Formula & Space group & System & Functional & Result \\
\hline
GeNb$_{3}$S$_{6}$ & #193 & - & r2SCAN meta-GGA & lowest principal resistivity ρ$_{min}$ at 300 K (phonon scattering only) 61.34 micro-ohm cm \\
Nb2B3 & Cmcm & - & r2SCAN meta-GGA & lowest principal resistivity ρ$_{min}$ at 300 K (phonon scattering only) 9.11 micro-ohm cm \\
intermetallic RhCuGa$_{2}$ & #67 & - & DFT (PBEsol) & lowest principal resistivity ρ$_{min}$ at 300 K (phonon scattering only) 21.35 micro-ohm cm; electrical resistivity anisotropy ratio (max/min) 1.58; electron-phonon resistivity at 77 K in the Ziman approximation 4.15 micro-ohm cm; phonon-limited TCR at 300 K 0.363 % per K; Drude relaxation time at 300 K 37.8 fs; unscreened plasma energy ħω_p calculated with the PBEsol functional 2.19 eV \\
ZrNi$_{4}$P$_{2}$ (zirconium nickel phosphide) & #136 & - & r2SCAN meta-GGA & lowest principal resistivity ρ$_{min}$ at 300 K (phonon scattering only) 36.87 micro-ohm cm \\
V3GaC & Cmcm & - & r2SCAN meta-GGA & lowest principal resistivity ρ$_{min}$ at 300 K (phonon scattering only) 59.23 micro-ohm cm \\
intermetallic Y$_{2}$MgAg$_{3}$ & #164 & - & DFT (PBEsol) & lowest principal resistivity ρ$_{min}$ at 300 K (phonon scattering only) 59.41 micro-ohm cm; electrical resistivity anisotropy ratio (max/min) 1.23; electron-phonon resistivity at 77 K in the Ziman approximation 15.47 micro-ohm cm; phonon-limited TCR at 300 K 0.341 % per K; Drude relaxation time at 300 K 6.2 fs; unscreened plasma energy ħω_p calculated with the PBEsol functional 3.39 eV \\
ScZr$_{3}$N$_{4}$ (scandium zirconium nitride) & #65 & spin-orbit: if heavy & r2SCAN meta-GGA & lowest principal resistivity ρ$_{min}$ at 300 K (phonon scattering only) 14.77 micro-ohm cm; electrical resistivity anisotropy ratio (max/min) 1.22; phonon-limited resistivity at 77 K from the Ziman formula (r2SCAN, including any spin-orbit correction) 1.34 micro-ohm cm; (1/ρ)(dρ/dT) of the phonon-limited resistivity at 300 K in r2SCAN with any SOC correction 0.440 % per K; Drude relaxation time at 300 K (r2SCAN, with any spin-orbit correction) 6.0 fs; unscreened plasma frequency (r2SCAN, spin-orbit corrected where applicable) 7.03 eV \\
intermetallic Na$_{8}$Sr & #139 & - & r2SCAN meta-GGA & lowest principal resistivity ρ$_{min}$ at 300 K (phonon scattering only) 6.78 micro-ohm cm \\
Sc$_{2}$BiSe (scandium bismuth selenide) & #166 & - & r2SCAN meta-GGA & lowest principal resistivity ρ$_{min}$ at 300 K (phonon scattering only) 39.27 micro-ohm cm \\